Simulation summary

hybrid DFT (HSE06) run on Ga₅SbAs₄ [I4̄] finished: calculated lowest direct band-gap energy E_dir = 1.106 eV
hybrid DFT (HSE06) run on AlBNP [P3m1], +1.5% biaxial strain in the (0001) plane finished: calculated lowest direct band-gap energy E_dir = 2.205 eV
DFT (r2SCAN) run on MgCd₄Se₅ [I4̄m2] finished: calculated lowest direct band-gap energy E_dir = 1.367 eV
HISS run on In₄Ga₂P₃Sb₃ [Pmm2] finished: calculated lowest direct band-gap energy E_dir = 0.768 eV, hole effective mass (harmonic mean over directions) = 0.153 mₑ
GW (G0W0 from r2SCAN) run on Ga₂O₃ [Pbcn], +2% uniaxial strain along [001] finished: calculated lowest direct band-gap energy E_dir = 4.633 eV; vs experiment: unstrained Ga2O3 (β, C2/m): smallest direct gap 4.9 eV (ARPES)
r2SCAN+D3(BJ) run on Sr₂YAgSe₄ [P2/m], at 2 GPa finished: calculated lowest direct band-gap energy E_dir = 1.527 eV
MN12-SX run on CsNa2RhCl6 [R-3], at 8 GPa finished: calculated lowest direct band-gap energy E_dir = 4.357 eV
LAK run on Ge₂BiSbSe₅ [Cm], +0.5% uniaxial strain along [100] finished: calculated lowest direct band-gap energy E_dir = 0.429 eV